Calculated properties

| crystal | symmetry | method | real part of the dielectric function at 633 nm | imaginary part of the relative permittivity at 633 nm |
|---|---|---|---|---|
| Sr<sub>2</sub>SbO<sub>2</sub>Te<sub>2</sub> | C2/m, No. 12 | r2SCAN+rVV10 | 7.3 | 7.2 |
| intermetallic La<sub>2</sub>Pt<sub>3</sub>Ga<sub>2</sub> | Cmcm, No. 63 | r2SCAN meta-GGA | 0.63 | 15 |
| intermetallic Pd<sub>4</sub>Pt<sub>5</sub>Zn | P4/mmm, No. 123 | r2SCAN meta-GGA | -19 | 22 |
| MgCo3Ga2 | P4/mmm | r2SCAN meta-GGA | 0.07 | 19 |
| intermetallic PdGa<sub>2</sub>Al<sub>8</sub> | C2/m, No. 12 | r2SCAN meta-GGA | -37 | 31 |
| intermetallic TiMnFe<sub>2</sub> | P4/mmm, No. 123 | r2SCAN meta-GGA | 4.0 | 25 |
| Y<sub>4</sub>PTe<sub>2</sub>Se | P2/m, No. 10 | r2SCAN+rVV10 | 0.68 | 6.4 |
| sodium tin antimonide NaSnSb | P6<sub>3</sub>mc, No. 186 | r2SCAN+rVV10 | 23 | 10 |
| CaNi<sub>2</sub>GeAs | I4mm, No. 107 | r2SCAN meta-GGA | 1.8 | 11 |
| intermetallic LaMgAg | P-62m, No. 189 | r2SCAN meta-GGA | -9.0 | 14 |
| K3Ag4F12 | Im-3 | r2SCAN meta-GGA | -3.4 | 0.81 |
| intermetallic LiCrAl<sub>6</sub> | P4/mmm, No. 123 | r2SCAN meta-GGA | -3.6 | 43 |